Calculated properties

Calculations on Ni2P [Fm-3m] with r2SCAN yield a net magnetic moment μ of 0.00 Bohr magnetons per atom.
With HSE06, we obtain for BeZnSiO4 [R3] a net magnetic moment μ of 0.00 Bohr magnetons per atom.
With r²SCAN+rVV10, we obtain for Li9Ba2Cu19 [P-3m1] (remark: the magnetic order is undecided) a net magnetic moment μ of 0.01 Bohr magnetons per atom.
Calculations on ZrSiO4 [I41/amd] with PBE0 yield a net magnetic moment μ of 0.00 Bohr magnetons per atom.
With r2SCAN, we obtain for Cu9O4 [R-3m] (remark: the magnetic order is undecided) a net magnetic moment μ of 0.08 Bohr magnetons per atom.
With r2SCAN, we obtain for RbKBiNbO6 [Pc] a net magnetic moment μ of 0.00 Bohr magnetons per atom.
Calculations on Lu2Ba3O5Cl2 [I4/mmm] with r2SCAN yield a net magnetic moment μ of 0.00 Bohr magnetons per atom.
With r²SCAN+rVV10, we obtain for Na5TlC12(BH4)2 [P-3m1] a net magnetic moment μ of 0.00 Bohr magnetons per atom.